- gas-phase dissociative ionization e⁻ + TaMeCl2 → TaMeCl⁺ + Cl + 2 e⁻: r2SCAN-D4//ωB97X-D3(BJ) (remark: not checked against measurements; a ground state's spin is unsure) 0 K thermochemical limit for the reaction 12.10 eV
- tBuOH adsorbed on a free monolayer of MoS2, undissociated, 0.72 molecules/nm²: r2SCAN+rVV10 Bader net charge on the adsorbed molecule or its fragments 0.00 e, change in vacuum level on adsorption -0.35 eV
- monoclinic hafnium dioxide, complex formed by a Ba-for-Hf substitution and a N-for-O substitution (Ba_{Hf}–N_{O}), charge +3, at a 3-fold site of O, C1 symmetry, local vibrational mode: the highest of 2, mainly a stretch of O-N: r²SCAN (remark: its lab check passed, but had no case like this) harm. freq. 1350 cm^-1, harmonic vibrational frequency with the defect's ¹⁴N replaced by ¹⁵N 1322 cm^-1, harmonic vibrational frequency with ¹⁸O substituted for ¹⁶O at an O site 1.25 Å from the defect N atom 1323 cm^-1
- a shorted capacitor of wurtzite AlN (0001) between N-ended WN(0001) electrodes, 8 cation planes thick, NiAs-type WN strained to fit the film, abrupt single-domain model: PBEsol on r2SCAN+rVV10 geometries (remark: the same calculation in r2SCAN+rVV10 missed its lab check; an electrode reconstructed; sensitive to spin; includes any change in the interface's bonding) ferroelectric modulation of the electron barrier height (polarisation away from minus towards the electrode) -0.08 eV
- bare Ir(111) substrate, ordered monolayer of the phosphonic acid C12H27O3P (R-PO(OH)2 → RPO3H* + ½ H2, R = dodecyl), packing density 5.24 molecules/nm², 1 per supercell: rev-vdW-DF2 (remark: this kind of calculation missed its lab check; such changes were mostly too negative) work function change upon coating -2.80 eV
- elementary step CH₃CH(CH₃)NC(CH₃)NC(CH₂)CH₂* + O* → CH₃C(CH₃)NC(CH₃)NC(CH₂)CH₂* + OH* on Cu(111): rev-vdW-DF2 length of the breaking C-H bond in the transition state 1.42 Å, TS H···O distance (bond formation) 1.15 Å, modulus of the imaginary harmonic frequency of the transition structure on a rigid slab 1024 cm^-1, Bader charge on the adsorbate in the transition state (net) -1.31 e, zero-point energy correction to the forward activation energy -0.16 eV
- CoO(acac)* → CoO* + acac* on Co(0001), acac: acetylacetonate: rev-vdW-DF2 (remark: this method puts whole depositions too far uphill) reaction energy for separately adsorbed reactants and products 0.41 eV
- elementary step SiClF* + * → SiCl* + F* on CoSi₂(111) with Si termination: rev-vdW-DF2 (remark: not checked against measurements) reaction energy for separately adsorbed reactants and products 0.21 eV